Crystal  Space group  Case  Theory  Remark  Result
ZnTe (zinc telluride)  F-43m  point defect Va_Te, μ_tot(q = +2) = 0 μB, μ_tot(q = +1) = 1 μB  DD-r2SCAN  one charge is never the lowest (negative U); one vibration describes it poorly; such barriers missed their lab check, and real ones can be far lower  Marcus capture barrier (electron capture at charge +2) 0.00 eV; Marcus capture barrier (hole capture at charge +1) 0.21 eV
3C-SiC  F-43m  Mo on Si's site, net spin 0 μB at charge +2 and 1 μB at charge +1  DFT-HSE06  such barriers missed their lab check, and real ones can be far lower  Marcus capture barrier (electron capture at charge +2) 1.22 eV; classical capture barrier from the configuration-coordinate curves (hole capture at charge +1) 0.07 eV; Marcus capture barrier (hole capture at charge +1) 0.07 eV
wurtzite aluminum nitride  -  Si_Al-Va_N associate, μ_tot(q = 0) = 0 μB, μ_tot(q = -1) = 1 μB  DFT-HSE06  such barriers missed their lab check, and real ones can be far lower  Marcus capture barrier (electron capture at charge 0) 0.00 eV
diamond (carbon)  -  point defect O_C, μ_tot(q = 0) = 0 μB, μ_tot(q = -1) = 1 μB  DFT-r2SCAN  the spin is unsure; may be a broken-symmetry spin state; such barriers missed their lab check, and real ones can be far lower  Marcus capture barrier (electron capture at charge 0) 1.23 eV
rutile stannic oxide  P4_2/mnm  point defect Hg_Sn, μ_tot(q = 0) = 2 μB, μ_tot(q = -1) = 1 μB  HISS  such barriers missed their lab check, and real ones can be far lower  Marcus capture barrier (electron capture at charge 0) 0.41 eV; classical capture barrier from the configuration-coordinate curves (hole capture at charge -1) 0.48 eV; Marcus capture barrier (hole capture at charge -1) 0.37 eV
zincblende gallium(III) arsenide  -  point defect As_i, overall spin moment 1 μB when the defect charge is 0, 0 μB when it is -1, metastable arrangement when it is 0  HISS  other motions may carry the capture; such barriers missed their lab check, and real ones can be far lower  Marcus capture barrier (electron capture at charge 0) 0.05 eV
α-quartz silicon dioxide  P3_221  C_Si-Va_O associate, overall spin moment 0 μB when the defect charge is +2, 1 μB when it is +1, metastable arrangement when it is +2  DD-r2SCAN  one charge is never the lowest (negative U); other motions may carry the capture; the carrier changes its orbital on the way; one vibration describes it poorly; such barriers missed their lab check, and real ones can be far lower  Marcus capture barrier (electron capture at charge +2) 0.90 eV
diamond cubic silicon  Fd-3m  N_Si-Pt_Si associate, μ_tot(q = +1) = 0 μB, μ_tot(q = 0) = 1 μB  HISS  one charge is never the lowest (negative U); such barriers missed their lab check, and real ones can be far lower  Marcus capture barrier (electron capture at charge +1) 0.64 eV; classical capture barrier from the configuration-coordinate curves (hole capture at charge 0) 0.46 eV; Marcus capture barrier (hole capture at charge 0) 0.48 eV
hafnon (hafnium orthosilicate)  -  point defect N_O, overall spin moment 1 μB when the defect charge is +2, 0 μB when it is +1, metastable arrangement when it is +2  DD-r2SCAN  one charge is never the lowest (negative U); the same atoms are lower as another defect; the spin is unsure; such barriers missed their lab check, and real ones can be far lower  Marcus capture barrier (hole capture at charge +1) 0.01 eV
beta-gallia  -  point defect S_O, O site, CN = 3 (Ga), d_avg = 1.91 Å, M = 0 μB (q = +2), 1 μB (q = +1)  DD-r2SCAN  a lower electronic state was found; one charge is never the lowest (negative U); one vibration describes it poorly; the host also self-traps holes; from an extrapolated curve; such barriers missed their lab check, and real ones can be far lower  Marcus capture barrier (hole capture at charge +1) 0.01 eV
monoclinic HfO2  P21/c  vacancy of Hf next to interstitial H, net spin 0 μB at charge +1 and 1 μB at charge 0, in a metastable form at charge 0  HISS  a lower electronic state was found; the carrier changes its orbital on the way; one vibration describes it poorly; such barriers missed their lab check, and real ones can be far lower  Marcus capture barrier (electron capture at charge +1) 0.04 eV
zincblende gallium(III) phosphide  F-43m  point defect Os_Ga, μ_tot(q = 0) = 1 μB, μ_tot(q = -1) = 2 μB  DD-r2SCAN  the spin is unsure; such barriers missed their lab check, and real ones can be far lower  Marcus capture barrier (electron capture at charge 0) 0.59 eV